Simulation summary

compound, space group, theory, calculated band-gap energy [eV]
Cu2ZnGeSeS3, Cm, DFT-PBEsol, 0.21
Sn2SSeTe2, P3m1, hybrid DFT (HSE06), 0.00
LaPdP, F-43m, B1WC, 1.32
PbMg2CdTeSSe2, P1, DFT-PBEsol, 1.51